Relaxed structures from a DFT study of In on Ga's site at the P core of the 30° Shockley partial in GaP (F-43m)

They can include metastable forms and reference structures, such as a clean host or a free molecule. Learned potentials proposed many of the starting structures, and made any amorphous part.

The defect in the dipole's cell (Ga287InP288, charge -2), relaxed in r2SCAN:
576
Lattice="20.6184 -18.908 0.9328 19.5518 18.908 -0.8187 0 0 15.4207" pbc="T T T"
P 12.03 9.068 -0.343
Ga 27.629 9.86 -0.278
P 16.535 5.893 -0.175
Ga 25.445 6.685 -0.196
P 18.745 9.034 -0.155
P 25.419 9.041 -0.2
Ga 14.271 9.836 -0.222
P 14.292 12.199 -0.196
P 21.075 2.743 -0.066
Ga 16.589 3.53 -0.111
Ga 23.289 3.535 -0.091
P 23.228 5.893 -0.144
Ga 18.765 6.673 -0.143
Ga 20.973 9.82 -0.149
P 20.979 12.179 -0.115
Ga 16.534 12.974 -0.123
Ga 23.204 12.972 -0.144
P 23.237 15.327 -0.069
Ga 14.518 0.379 0.035
Ga 21.18 0.384 0.045
P 16.593 15.333 -0.038
Ga 18.836 16.131 -0.01
P 12.335 -0.415 0.106
Ga 12.435 -2.767 0.249
Ga 25.827 -2.745 0.23
P 28.168 -6.668 0.389
Ga 10.293 -5.927 0.417
P 10.258 -3.597 0.403
P 30.426 -3.448 0.389
Ga 30.409 -5.835 0.481
P 8.074 -6.711 0.57
Ga 5.906 -2.771 0.703
Ga 32.694 -2.702 0.828
P 6.016 -0.416 0.883
Ga 3.846 0.388 0.915
P 39.624 -0.409 1.078
Ga 37.43 0.394 1.129
P 32.865 -0.356 1.231
P 4.044 2.756 1.174
Ga 6.312 3.507 1.252
P 6.393 5.888 1.328
Ga 33.164 3.604 1.441
P 33.203 5.952 1.474
Ga 8.638 6.683 1.51
P 30.952 2.888 1.608
Ga 28.762 6.743 1.608
P 28.745 9.087 1.627
Ga 10.896 9.863 1.561
P 13.164 5.889 1.66
P 26.563 5.908 1.722
Ga 15.399 6.675 1.738
P 15.39 9.041 1.718
Ga 24.305 9.821 1.737
P 9.09 -0.542 1.799
P 11.056 2.641 1.763
P 17.725 2.745 1.839
P 24.409 2.749 1.839
Ga 13.238 3.517 1.762
Ga 19.946 3.528 1.848
Ga 26.617 3.546 1.775
P 19.887 5.887 1.792
Ga 22.11 6.674 1.784
P 22.084 9.031 1.775
Ga 17.626 9.822 1.771
P 17.643 12.184 1.806
P 24.301 12.173 1.77
Ga 19.876 12.973 1.823
P 28.886 -0.39 1.881
Ga 24.536 0.39 1.936
P 19.927 15.333 1.906
Ga 22.162 16.134 1.886
P 15.621 -0.399 2.003
P 22.326 -0.404 1.97
Ga 17.834 0.386 1.975
P 18.007 -16.145 2.124
Ga 20.233 -15.349 2.096
P 20.236 -3.546 2.102
Ga 15.751 -2.756 2.117
Ga 22.457 -2.762 2.107
Ga 11.188 0.296 2.059
P 20.299 -12.987 2.168
Ga 15.867 -12.182 2.22
Ga 22.534 -12.203 2.181
P 15.871 -9.827 2.239
P 22.554 -9.838 2.205
Ga 18.091 -9.045 2.2
P 18.07 -6.687 2.18
P 24.781 -6.694 2.22
Ga 13.6 -5.9 2.245
Ga 20.292 -5.904 2.169
P 13.545 -3.546 2.191
P 26.974 -3.535 2.198
Ga 29.205 -2.709 2.239
Ga 30.938 0.63 2.24
Ga 24.791 -9.059 2.25
Ga 27.015 -5.897 2.29
P 29.275 -9.845 2.404
Ga 11.412 -9.035 2.35
P 11.385 -6.682 2.357
P 31.534 -6.663 2.445
Ga 9.163 -2.761 2.353
Ga 6.965 -5.942 2.521
P 6.979 -3.608 2.591
Ga 33.787 -5.909 2.654
P 33.838 -3.547 2.738
Ga 36.105 -2.779 2.831
Ga 7.263 0.365 2.833
P 2.756 -0.405 2.856
Ga 0.555 0.395 2.917
P 36.33 -0.42 3.037
Ga 34.14 0.361 3.13
P 7.483 2.723 3.186
P 34.247 2.751 3.325
Ga 32.096 6.735 3.414
Ga 9.77 3.436 3.523
Ga 29.887 3.702 3.545
P 9.774 5.837 3.464
P 29.859 6.025 3.536
P 12.017 9.043 3.514
Ga 12.011 6.659 3.562
Ga 14.259 9.826 3.634
Ga 27.637 9.842 3.578
P 14.379 2.733 3.721
P 27.729 2.76 3.695
P 16.533 5.888 3.682
P 23.233 5.892 3.708
Ga 18.763 6.672 3.713
Ga 25.449 6.687 3.656
P 18.745 9.033 3.7
P 25.42 9.042 3.654
Ga 20.973 9.82 3.707
P 14.28 12.195 3.662
P 20.983 12.181 3.741
Ga 16.524 12.971 3.736
Ga 23.21 12.973 3.714
Ga 27.802 0.377 3.824
P 21.078 2.743 3.784
Ga 16.601 3.525 3.757
Ga 23.291 3.533 3.76
P 16.578 15.332 3.826
P 23.251 15.333 3.793
Ga 18.821 16.13 3.847
P 18.997 -0.403 3.895
P 25.608 -0.404 3.9
Ga 14.485 0.373 3.933
Ga 21.203 0.385 3.883
P 21.326 -16.142 4.02
Ga 23.567 -15.352 4.035
P 16.896 -3.548 4.038
Ga 19.107 -2.76 4.016
P 12.271 -0.437 4.05
Ga 16.903 -15.351 4.067
P 16.965 -12.987 4.131
P 23.645 -12.986 4.112
Ga 19.189 -12.199 4.102
P 19.204 -9.837 4.124
Ga 21.432 -9.053 4.127
P 21.416 -6.692 4.105
Ga 16.949 -5.905 4.105
Ga 23.646 -5.912 4.133
P 23.591 -3.552 4.057
Ga 12.435 -2.782 4.138
Ga 25.818 -2.754 4.091
Ga 25.894 -12.212 4.176
P 12.542 -9.83 4.246
P 25.918 -9.838 4.193
Ga 14.758 -9.045 4.173
P 14.735 -6.693 4.154
P 28.17 -6.659 4.248
P 30.439 -3.443 4.24
Ga 28.158 -9.037 4.302
Ga 10.271 -5.896 4.308
Ga 30.413 -5.832 4.335
P 10.223 -3.533 4.323
P 8.069 -6.721 4.431
Ga 5.931 -2.786 4.556
Ga 32.728 -2.733 4.67
P 6.109 -0.421 4.74
Ga 31.004 0.628 4.721
Ga 3.903 0.393 4.791
P 39.586 -0.408 4.935
Ga 37.385 0.395 5.004
P 4.08 2.762 5.02
P 33.05 -0.412 5.075
Ga 6.346 3.535 5.093
P 6.392 5.903 5.185
Ga 33.183 3.609 5.271
P 33.209 5.955 5.32
P 30.986 2.872 5.423
Ga 8.646 6.658 5.355
Ga 10.894 9.859 5.415
P 10.944 2.66 5.528
P 13.151 5.868 5.519
Ga 28.757 6.74 5.49
P 28.746 9.08 5.494
Ga 13.192 3.493 5.601
Ga 26.609 3.547 5.611
P 19.892 5.888 5.646
P 26.558 5.907 5.578
Ga 15.391 6.662 5.593
Ga 22.114 6.673 5.636
P 15.383 9.029 5.571
P 22.083 9.029 5.63
Ga 17.621 9.813 5.624
Ga 24.305 9.813 5.594
P 24.295 12.166 5.631
P 29.062 -0.34 5.727
P 17.746 2.744 5.696
P 24.403 2.748 5.693
Ga 19.961 3.53 5.704
P 17.64 12.176 5.658
Ga 19.872 12.968 5.677
Ga 22.152 16.134 5.737
P 15.695 -0.413 5.826
P 22.307 -0.408 5.833
Ga 17.889 0.386 5.81
Ga 24.506 0.389 5.812
P 19.921 15.328 5.756
P 17.994 -16.143 5.984
Ga 20.222 -15.348 5.956
P 20.295 -12.984 6.024
Ga 22.53 -12.198 6.038
P 18.07 -6.689 6.034
Ga 20.291 -5.906 6.023
P 13.588 -3.583 6.032
P 20.235 -3.548 5.956
Ga 15.785 -2.771 5.964
Ga 22.454 -2.764 5.963
Ga 11.173 0.336 6.027
Ga 15.871 -12.181 6.07
P 15.873 -9.828 6.091
P 22.553 -9.833 6.061
Ga 24.791 -9.054 6.109
Ga 18.092 -9.046 6.054
P 24.787 -6.686 6.077
Ga 13.624 -5.934 6.093
Ga 27.023 -5.882 6.147
P 26.994 -3.515 6.052
Ga 29.232 -2.676 6.088
P 29.28 -9.864 6.25
Ga 11.426 -9.082 6.187
P 11.417 -6.744 6.178
P 31.53 -6.666 6.301
Ga 6.961 -5.964 6.383
Ga 9.17 -2.892 6.364
Ga 33.781 -5.91 6.518
P 6.954 -3.623 6.471
P 33.823 -3.546 6.615
Ga 36.085 -2.767 6.694
P 2.739 -0.403 6.686
Ga 0.546 0.399 6.746
Ga 7.071 0.386 6.756
P 36.257 -0.403 6.922
Ga 34.051 0.422 7.046
P 7.459 2.726 7.042
P 9.163 -0.608 7.08
P 34.229 2.787 7.19
P 9.766 5.838 7.322
Ga 32.096 6.713 7.27
Ga 9.761 3.444 7.367
Ga 29.892 3.593 7.382
P 29.876 5.948 7.384
Ga 12.008 6.656 7.419
P 12.014 9.04 7.368
Ga 27.628 9.835 7.436
P 27.709 2.774 7.542
P 16.537 5.892 7.535
Ga 25.445 6.677 7.514
P 25.417 9.032 7.511
Ga 14.258 9.818 7.488
P 14.283 12.186 7.514
Ga 27.876 0.422 7.619
P 14.382 2.734 7.555
P 21.085 2.742 7.642
Ga 16.603 3.533 7.599
Ga 23.296 3.533 7.618
P 23.229 5.89 7.566
Ga 18.767 6.673 7.567
P 18.743 9.032 7.555
Ga 20.971 9.817 7.562
P 20.973 12.176 7.598
Ga 16.525 12.966 7.586
Ga 23.198 12.964 7.573
P 23.217 15.321 7.65
P 25.663 -0.391 7.729
Ga 14.631 0.383 7.75
Ga 21.198 0.383 7.749
P 16.582 15.327 7.67
Ga 18.822 16.129 7.697
P 12.478 -0.456 7.831
P 18.996 -0.405 7.761
P 21.334 -16.14 7.868
Ga 23.581 -15.35 7.884
Ga 16.897 -15.345 7.928
P 16.904 -3.555 7.898
P 23.597 -3.544 7.911
Ga 19.113 -2.763 7.874
Ga 25.825 -2.744 7.94
P 16.961 -12.981 7.988
P 23.644 -12.985 7.964
Ga 19.185 -12.195 7.958
Ga 25.893 -12.217 8.041
P 19.203 -9.833 7.981
Ga 14.758 -9.061 8.03
Ga 21.431 -9.049 7.983
P 14.741 -6.71 8.015
P 21.417 -6.688 7.96
Ga 16.953 -5.911 7.962
Ga 23.648 -5.906 7.987
Ga 12.498 -2.822 7.972
P 12.54 -9.848 8.105
P 25.917 -9.843 8.051
P 28.167 -6.67 8.101
Ga 10.327 -6.062 8.146
P 30.424 -3.448 8.099
Ga 28.16 -9.052 8.152
Ga 30.407 -5.836 8.192
P 10.351 -3.753 8.155
P 8.077 -6.736 8.286
Ga 5.878 -2.783 8.422
Ga 32.693 -2.701 8.538
P 5.925 -0.417 8.622
Ga 3.771 0.408 8.667
P 39.603 -0.41 8.772
Ga 37.414 0.396 8.829
P 32.865 -0.355 8.94
P 4.058 2.764 8.883
Ga 6.343 3.509 8.973
P 6.389 5.885 9.049
Ga 33.163 3.603 9.153
P 33.202 5.951 9.188
Ga 8.643 6.653 9.218
P 10.994 2.679 9.332
P 30.951 2.887 9.32
Ga 28.762 6.73 9.32
P 28.749 9.071 9.34
Ga 10.893 9.856 9.27
P 9.226 -0.621 9.365
Ga 13.219 3.516 9.446
P 13.165 5.884 9.37
P 26.562 5.901 9.434
Ga 15.401 6.672 9.449
P 15.387 9.036 9.428
Ga 24.308 9.819 9.448
P 17.746 2.745 9.543
Ga 26.617 3.541 9.487
P 19.893 5.89 9.502
Ga 22.114 6.675 9.493
P 22.086 9.032 9.485
Ga 17.622 9.818 9.481
P 17.635 12.179 9.516
P 24.304 12.172 9.481
Ga 19.866 12.967 9.535
P 28.885 -0.39 9.592
Ga 24.536 0.39 9.649
P 24.41 2.748 9.551
Ga 19.961 3.532 9.556
P 19.906 15.326 9.615
Ga 22.133 16.129 9.6
P 15.704 -0.41 9.705
P 22.328 -0.404 9.685
Ga 11.327 0.345 9.7
Ga 17.893 0.388 9.682
P 17.998 -16.143 9.832
Ga 20.223 -15.345 9.803
P 20.238 -3.546 9.816
Ga 15.796 -2.769 9.823
Ga 22.459 -2.762 9.819
P 20.293 -12.983 9.877
Ga 15.866 -12.184 9.932
Ga 22.528 -12.198 9.892
P 22.549 -9.834 9.915
Ga 18.091 -9.046 9.912
P 18.071 -6.689 9.894
P 24.778 -6.691 9.933
Ga 20.293 -5.905 9.881
P 13.605 -3.59 9.897
P 26.971 -3.533 9.908
Ga 29.203 -2.708 9.949
P 15.871 -9.83 9.953
Ga 24.787 -9.057 9.965
Ga 13.63 -5.941 9.951
Ga 27.012 -5.894 9.999
Ga 9.219 -2.909 10.033
Ga 30.938 0.629 9.952
P 29.278 -9.867 10.105
Ga 11.434 -9.103 10.061
P 11.433 -6.772 10.068
P 31.532 -6.668 10.154
Ga 6.971 -5.947 10.232
P 6.984 -3.603 10.297
Ga 33.784 -5.913 10.364
P 33.835 -3.55 10.448
Ga 36.1 -2.779 10.541
Ga 7.238 0.319 10.505
P 2.672 -0.411 10.565
Ga 0.496 0.401 10.622
P 36.327 -0.42 10.745
Ga 34.138 0.362 10.841
P 7.513 2.676 10.887
P 34.244 2.752 11.038
Ga 32.1 6.726 11.137
Ga 9.798 3.425 11.191
P 9.778 5.829 11.171
P 12.017 9.043 11.223
Ga 29.887 3.7 11.259
P 29.86 6.022 11.25
Ga 12.014 6.659 11.273
Ga 14.259 9.826 11.344
Ga 27.637 9.84 11.287
P 14.393 2.738 11.399
P 27.729 2.759 11.409
Ga 16.609 3.53 11.449
P 16.539 5.892 11.39
P 23.233 5.892 11.42
Ga 18.767 6.674 11.422
Ga 25.45 6.686 11.367
P 18.746 9.033 11.409
P 25.421 9.04 11.365
Ga 20.973 9.82 11.416
P 14.278 12.195 11.371
P 20.979 12.178 11.45
Ga 16.522 12.97 11.447
Ga 23.204 12.97 11.423
Ga 27.801 0.376 11.537
P 21.08 2.744 11.497
Ga 23.291 3.533 11.473
P 16.573 15.331 11.537
P 23.238 15.324 11.492
P 19.004 -0.401 11.624
P 25.606 -0.403 11.615
Ga 14.551 0.379 11.598
Ga 21.208 0.386 11.603
Ga 18.814 16.13 11.56
P 21.314 -16.14 11.723
Ga 23.557 -15.346 11.739
Ga 19.114 -2.759 11.734
P 12.373 -0.448 11.661
Ga 16.9 -15.35 11.779
P 16.962 -12.985 11.845
P 23.639 -12.982 11.82
Ga 19.185 -12.197 11.814
P 19.201 -9.835 11.839
Ga 21.429 -9.051 11.84
P 21.413 -6.69 11.819
Ga 16.954 -5.905 11.822
Ga 23.644 -5.91 11.845
P 23.589 -3.55 11.771
P 16.904 -3.549 11.763
Ga 12.467 -2.802 11.804
Ga 25.817 -2.754 11.804
Ga 25.891 -12.217 11.898
P 25.918 -9.842 11.904
Ga 14.76 -9.049 11.892
P 14.742 -6.698 11.881
P 30.439 -3.443 11.949
P 12.548 -9.842 11.979
Ga 28.157 -9.039 12.001
P 28.169 -6.661 11.95
Ga 10.305 -5.964 11.982
Ga 30.412 -5.832 12.043
P 10.288 -3.63 11.975
P 8.079 -6.724 12.137
Ga 5.907 -2.771 12.262
Ga 32.729 -2.733 12.381
P 6.011 -0.419 12.407
Ga 31.006 0.626 12.434
Ga 3.838 0.387 12.47
P 39.568 -0.409 12.655
Ga 37.373 0.395 12.719
P 4.051 2.753 12.713
P 33.053 -0.413 12.788
Ga 6.327 3.482 12.791
P 6.397 5.871 12.889
Ga 33.184 3.61 12.989
P 33.21 5.956 13.044
P 11.046 2.634 13.109
P 30.987 2.872 13.137
Ga 8.641 6.676 13.05
Ga 10.895 9.863 13.122
P 9.066 -0.552 13.213
P 13.165 5.886 13.226
Ga 28.757 6.747 13.201
P 28.746 9.087 13.206
Ga 13.226 3.513 13.288
Ga 26.608 3.549 13.324
P 26.559 5.91 13.29
Ga 15.4 6.673 13.302
Ga 22.113 6.675 13.347
P 15.39 9.039 13.281
P 22.086 9.032 13.34
Ga 17.626 9.819 13.334
Ga 24.307 9.822 13.303
P 24.304 12.174 13.334
P 29.063 -0.34 13.439
P 17.735 2.747 13.403
P 24.402 2.749 13.407
Ga 19.953 3.53 13.414
P 19.891 5.89 13.357
P 17.643 12.18 13.368
Ga 19.875 12.97 13.387
Ga 22.156 16.133 13.444
P 15.665 -0.401 13.55
Ga 17.866 0.389 13.531
Ga 24.504 0.39 13.528
P 19.924 15.329 13.464
P 22.304 -0.406 13.555
Ga 11.17 0.294 13.556
P 17.991 -16.144 13.694
Ga 20.22 -15.347 13.665
P 20.293 -12.984 13.735
Ga 22.528 -12.198 13.75
Ga 20.289 -5.904 13.74
P 13.571 -3.558 13.749
P 20.232 -3.546 13.677
Ga 15.77 -2.759 13.677
Ga 22.452 -2.763 13.679
Ga 15.871 -12.178 13.787
P 15.872 -9.824 13.813
P 22.553 -9.833 13.771
Ga 24.792 -9.053 13.819
Ga 18.091 -9.043 13.771
P 18.068 -6.686 13.755
P 24.788 -6.685 13.787
Ga 13.614 -5.911 13.806
P 26.995 -3.517 13.761
Ga 29.233 -2.677 13.798
P 29.276 -9.85 13.947
Ga 11.423 -9.063 13.912
P 11.409 -6.722 13.907
Ga 27.025 -5.884 13.854
Ga 9.171 -2.757 13.904
P 31.531 -6.662 14.01
Ga 6.967 -5.931 14.084
Ga 33.782 -5.908 14.228
P 6.976 -3.595 14.155
P 33.825 -3.544 14.326
Ga 36.087 -2.767 14.408
P 2.729 -0.407 14.394
Ga 7.253 0.286 14.406
Ga 0.544 0.398 14.461
P 36.261 -0.403 14.643
P 7.358 2.65 14.743
Ga 34.054 0.42 14.762
P 34.234 2.785 14.904
P 9.777 5.958 15.024
Ga 32.092 6.731 14.989
In 9.763 3.408 15.101
Ga 29.893 3.598 15.093
P 29.875 5.955 15.095
Ga 12.028 6.693 15.125
Ga 27.878 0.423 15.33
P 14.367 2.741 15.266
P 27.71 2.776 15.253
P 25.666 -0.392 15.44
P 18.97 -0.4 15.483
P 21.332 -16.142 15.575
Ga 23.579 -15.353 15.589
Ga 16.901 -15.346 15.641
P 16.882 -3.542 15.618
P 23.599 -3.545 15.622
Ga 19.096 -2.758 15.59
P 16.964 -12.983 15.701
P 23.647 -12.988 15.672
Ga 19.188 -12.197 15.671
Ga 25.898 -12.224 15.739
P 19.206 -9.835 15.693
Ga 21.433 -9.051 15.695
Ga 14.75 -9.041 15.747
P 14.724 -6.687 15.735
P 21.419 -6.689 15.672
Ga 16.94 -5.9 15.678
Ga 23.65 -5.906 15.698
P 12.531 -9.824 15.832
P 25.92 -9.847 15.756
Ga 28.16 -9.049 15.859
